{"formula": "Zn2FeAl3O8 (zinc iron aluminum oxide)", "sg": "R-3m", "xc": "r²SCAN+U", "largest atomic moment [μB]": 4.00, "magnetisation [T]": 0.00, "lead of parallel spins over the best other order [meV per magnetic atom]": -14}